Computed values

NbWSe4 (C2/m); PBE+D3(BJ); volume 20.4 Å3/atom